[scalar-relativistic ωB97M-V] an isolated pair of neutral V and In atoms, lowest electronic state found, relative to the separate atoms (remark: not checked against measurements): interaction energy at a separation of 0.6 Å = 1036.0 eV, interaction energy at a separation of 0.7 Å = 588.7 eV, interaction energy at a separation of 0.8 Å = 355.9 eV, interaction energy at a separation of 0.9 Å = 226.7 eV, interaction energy at a separation of 1 Å = 149.5 eV, interaction energy at a separation of 1.1 Å = 100.6 eV
[scalar-relativistic LDA] isolated neutral Mn–Hf atom pair, pair energy minus the sum of the isolated-atom energies, lowest state found (remark: not checked against measurements): interaction energy at a separation of 0.3 Å = 9898.0 eV, interaction energy at a separation of 0.35 Å = 6570.1 eV, interaction energy at a separation of 0.4 Å = 4444.7 eV, interaction energy at a separation of 0.45 Å = 3077.6 eV, interaction energy at a separation of 0.5 Å = 2188.4 eV, interaction energy at a separation of 0.6 Å = 1173.0 eV